Simulation summary

We ran r2SCAN+rVV10 on the etch step (*Ge)2(*GeCl)GeCl + H2O(g) + H2O(g) → (*Ge)2(*GeCl)Ge(OH) + HCl(g) + H2O(g) (H2O replacing Cl, with a second H2O as the proton's relay) on Ge(100)-(2×1):Cl with one Cl per dimer atom (1.28 nm² supercell) (remark: its k-points omit Γ, so the gap may be too wide) and found that its energy of the highest occupied state of the initial slab, referenced to vacuum is -6.41 eV, its E_LUMO (slab, before reaction, vs. vacuum) is -5.10 eV, its position of the slab's highest occupied electronic level after the step and loss of any gaseous product (vacuum level set to zero) is -6.32 eV and its bottom of the slab's unoccupied states relative to vacuum at the end of the step, with any evolved gas removed is -4.99 eV.